Computed values

DFT-PBEsol gives the (11-20) surface of LiSrP (P63/mmc) (10.9 Å film) an E_vac − E_CBM of 2.46 eV.
r2SCAN+rVV10 gives an atomically thin sheet of Mo₂SeTe₃ (C2/m) (1-layer-thick film) (remark: doubtful) an E_vac − E_CBM of 3.77 eV.
r2SCAN+D3(BJ) predicts that a sheet of BiSe2 (C2/m) (2 layers) (remark: doubtful) has an E_vac − E_CBM of 3.82 eV.
DFT-PBEsol gives AlAsGaSb(11-20) surface (R3m) (thickness t = 10.4 Å) an E_vac − E_CBM of 4.35 eV.